DFT results

[r2SCAN+rVV10] InSe (0001) (P63/mmc)/rhombohedral CrGeTe3 (0001) junction: work of separation = 0.273 J/m², shortest distance across = 3.83 Å, interface dipole = 0.0652 eV
[r2SCAN+rVV10] Au (111)/Mo2C (101) interface: work of separation = 2.81 J/m², work of adhesion (at most twice the metal's surface energy) = 2.45 J/m², contact angle = 0 degrees, spacing = 1.95 Å
[r2SCAN+rVV10] hexagonal Sm (0001)/α-W (110) junction: work of separation = 3.44 J/m², shortest distance across = 2.87 Å, contact potential = -1.60 eV
[r2SCAN+rVV10] cubic MgSe (100)/cubic InP (100) junction: work of separation = 0.479 J/m², shortest distance across = 2.65 Å, interface dipole = -0.377 eV